First-principles data

## one Se atom on free-standing monolayer h-BN with a vacancy cluster of one N and its three nearest neighbours
RPBE-D3(0) on r2SCAN+rVV10 geometries results
remark: barely checked against measurements; bonds of the sheet break open
ΔE_trap at the deepest site (relative to a pristine-sheet adatom, negative if trapped): -4.02 eV

## zinc blende GaN co-doped with 16.7% Sr and 16.7% Ge on the cation sites, σ = 0, single SQS configuration, Ga32Sr8Ge8N48
r2SCAN+rVV10 results
remark: not checked against measurements
energy difference from the wurtzite phase, E − E_wurtzite: 44.0 meV per formula unit

## amorphous Ga2O3 (a-Ga2O3), Ga atom (bonded to 5 O at 1.84 to 2.25 Å), defect-free, melt-quenched sample 5
r2SCAN with semicore states results
remark: such values missed their lab check; a learned potential made the glass
C_Q (e²qQ/h) of ⁷¹Ga: -23.6 MHz

## reaction of BCl(NH2)2 with NH3 to form B(NH2)3 and HCl in the gas phase
ωB97X-D3(BJ) results
d(B–N) of the new bond in the first product: 1.43 Å
B-N Mayer BO (bond formed, product 1): 1.33
Hirshfeld charge of B in the first product: 0.20 e
H-Cl bond length in the second product (bond formed by the reaction): 1.28 Å
H–Cl Mayer bond order in the second product (new bond): 0.99

## hydroxyl-covered α-Al2O3(0001) bearing 5.1 bridging and 5.1 terminal OH per nm², Si atom (in ClH2Si; bonded to 2 H and Cl, and to O of the surface) of reacted SiH2Cl2 (split into ClH3OSi (with OH from the slab, with no bond to the surface) and Cl (on Al)), adsorbed at a surface density of 0.73 × 10¹⁴ per cm²
PBEsol ΔSCF on r2SCAN+rVV10 geometries results
remark: its lab check passed, but had no case like this; other products may be lower
BE(Si 2p3/2) relative to E_vac of the surface prior to adsorption (single-line experimental calibration): 107.26 eV

## gaseous GaCl2(NiPr2), name: dichloro(diisopropylamido)gallium
binary-encounter-Bethe (BEB) theory on Hartree-Fock orbitals with an ωB97M-V threshold results
remark: not checked against measurements
Maxwellian electron-impact ionization rate coefficient at Te = 2 eV: 4.8e-16 m³/s
Maxwellian electron-impact ionization rate coefficient at Te = 3 eV: 4.1e-15 m³/s
Maxwellian electron-impact ionization rate coefficient at Te = 5 eV: 2.9e-14 m³/s
Maxwellian electron-impact ionization rate coefficient at Te = 10 eV: 1.7e-13 m³/s

## SiO2(0001) (α-quartz, 9.7 geminal silanols/nm²), Si atom (bonded to 2 Cl, and to O of the surface) of intact adsorbed SiCl2, adsorbed at a surface density of 0.70 × 10¹⁴ per cm²
HSE06 ΔSCF on r2SCAN+rVV10 geometries results
remark: not checked against measurements
Si 2p3/2 BE shift from Si with 2 bonded Cl neighbors in SiCl2 vapor: -1.61 eV

## periclase (MgO), N_O–Na_Mg complex, charge -1, spin 1/2, about C4v symmetry, nucleus: O with 5 Mg at 2.00 to 2.09 Å and 1 Na at 2.22 Å, 3.11 Å from the atom with the most spin, mean of 4 alike
r2SCAN on HSE06 geometries results
oxygen-17 quadrupole coupling constant (QCC): 1.25 MHz
N↑ − N↓ in the atom's Voronoi cell: 0.012 electrons

## Ti-for-Al substitution at the NiAl(110)‖bcc-Ta(110) coincidence interface, substitution at the Al site under greatest compression, one solute per 0.70 nm², 2:3 surface-cell ratio, relative rotation 0°, Ta under 0.1% and 0.1% strain
r2SCAN results
remark: not checked against measurements; an idealized interface, with no sites tried inside the Ta
segregation energy from substitutional solution in the NiAl bulk (negative when the solute is bound): -0.10 eV

## (110) CuCl, reaction Cu(PEt3)* + PEt3(g) → Cu(PEt3)2* at a top Cu atom (originally bonded to 3 Cl), A = 1.60 nm² per surface cell
HSE06-D3(BJ)//r2SCAN+rVV10 results
remark: not checked against measurements; the whole slab distorted, so it may not be the real surface
reaction energy for uptake of the ligand: -1.40 eV

## clean Ge(001)-2×1, band of the Ge-H stretch of GeH bonded to three Ge (one mode per cell) at the reacting site after the step AsH3(g) → AsH2* + H* (at the two atoms of one dimer (bare Ge and bare Ge)), 2.6 nm² cell
rev-vdW-DF2 results
remark: the product may have lower forms
average length of the stretching bonds: 1.559 Å

## (0001)-oriented hexagonal La2O3 with a hydroxylated surface carrying 10.0 OH sites per nm², C atom (bonded to H and 2 C; one of 3 alike) of intact adsorbed pyridine, adsorbed at a surface density of 0.83 × 10¹⁴ per cm²
r2SCAN ΔSCF on r2SCAN+rVV10 geometries results
remark: not checked against measurements; one of several forms of this termination; the surface is metastable, as it has a lower form
initial-state part of the C 1s shift (relative to C bonded to H and 2 C in gaseous pyridine, a mean over 3 such atoms): 0.13 eV

## gaseous TaCl5(OH2), name: aquapentachlorotantalum
G0W0@ωB97X-D3(BJ)//ωB97X-D3(BJ) results
remark: not checked against measurements
binding energy of occupied level 13, counted from the highest, with levels of like energy grouped: 17.8 eV
binding energy of occupied level 14, counted from the highest, with levels of like energy grouped: 21.2 eV
binding energy of occupied level 15, counted from the highest, with levels of like energy grouped: 24.6 eV
binding energy of occupied level 16, counted from the highest, with levels of like energy grouped: 25.3 eV
binding energy of occupied level 17, counted from the highest, with levels of like energy grouped: 34.7 eV

## N2H4* → NH2NH* + H* step on the (10-15) facet of Ru precovered with 0.6 p-cymene per nm², 1.69 nm² cell, cymene: p-cymene
r2SCAN+rVV10//rev-vdW-DF2 results
remark: not checked against measurements; the search may have missed a lower arrangement of the layer
reaction energy for separately adsorbed reactants and products: -0.57 eV

## Y,Nb-codoped polar orthorhombic HfO2 (Pca2₁) with 6.25% Y and 6.25% Nb on the cation sites, (001) film, -2% biaxial strain, Hf28Y2Nb2O64 SQS cell, homogeneous polarization switching via Pbcm with O crossing the cation planes
HSE06 on r2SCAN+rVV10 geometries results
calculated band gap (at the transition state): 4.73 eV

## freestanding (-111)-oriented monoclinic HfO2 (P21/c) thin film with a thickness of 6 cation layers, each face with 2 H2O taken up, 2 La-for-Hf substitution plus 1 O vacancy per 44 Å² cell, subsurface dopants in the second cation layer
PBEsol on r2SCAN+rVV10 geometries results
remark: the same calculation in r2SCAN+rVV10 missed its lab check
dopant segregation energy (mid-film reference, negative when segregation is favored): -0.210 eV per La